Calculated properties

When MoGeSi (No. 107) is calculated with WC, the density of states within about 0.2 eV of the Fermi energy is 0.142 states/eV per atom.
We ran LDA on NbBiCl (P3m1) and found that its density of states within about 0.2 eV of the Fermi energy is 0.566 states/eV per atom and its average band velocity magnitude at E$_F$ is 4.182 10⁵ m/s.
When Ti$_2$CTe$_2$ (No. 139) is calculated with r2SCAN+rVV10, the density of states within about 0.2 eV of the Fermi energy is 0.721 states/eV per atom.
When AuCoSi$_2$ (No. 31) is calculated with GGA-PBEsol, the density of states within about 0.2 eV of the Fermi energy is 0.327 states/eV per atom.
We ran r²SCAN on Ni$_2$LaGe$_2$(100) (No. 139) (8.3 Å slab) and found that its density of states within about 0.2 eV of the Fermi energy is 0.583 states/eV per atom.
We ran GGA-PBE on B11 CuTi(001) (11.7 Å slab) and found that its density of states within about 0.2 eV of the Fermi energy is 1.116 states/eV per atom.
When Zr2TiNbN4 (C2/m) is calculated with GGA-PBEsol, the density of states within about 0.2 eV of the Fermi energy is 0.382 states/eV per atom.
We ran WC on VTaSe4 (Cmmm) and found that its density of states within about 0.2 eV of the Fermi energy is 0.710 states/eV per atom, its spin polarisation of the electronic states near the Fermi level is 70.32 % and its max. atomic spin moment m$_s$ is 1.510 Bohr magnetons.
When MoTi(010) (No. 65) (6.9 Å slab) is calculated with LDA, the density of states within about 0.2 eV of the Fermi energy is 1.190 states/eV per atom.
When bcc tungsten(110) (8.9 Å slab) is calculated with GGA-PBEsol, the density of states within about 0.2 eV of the Fermi energy is 0.721 states/eV per atom.
When W$_2$Si$_3$Ge(010) (No. 38) (4.6 Å slab) is calculated with LDA (remark: doubtful), the density of states within about 0.2 eV of the Fermi energy is 0.735 states/eV per atom.
We ran r2SCAN+SOC on Ga$_2$ZrScGe$_2$(010) (No. 38) (3.9 Å slab) (remark: doubtful) and found that its density of states within about 0.2 eV of the Fermi energy is 0.520 states/eV per atom.
We ran r²SCAN on Cr$_2$Nb$_2$CN (No. 99) and found that its density of states within about 0.2 eV of the Fermi energy is 0.405 states/eV per atom.
We ran PW91 on Sr2HfRuO6 (I4/m) and found that its density of states within about 0.2 eV of the Fermi energy is 0.263 states/eV per atom, its spin polarisation of the electronic states near the Fermi level is -98.27 % and its max. atomic spin moment m$_s$ is 1.352 Bohr magnetons.
We ran LDA on EuGe2-type calcium disilicide(11$\bar{2}$0) (7.8 Å slab) and found that its density of states within about 0.2 eV of the Fermi energy is 0.383 states/eV per atom.
We ran GGA-PBE on CsCl-type AlIr(110) (8.4 Å slab) and found that its density of states within about 0.2 eV of the Fermi energy is 0.403 states/eV per atom.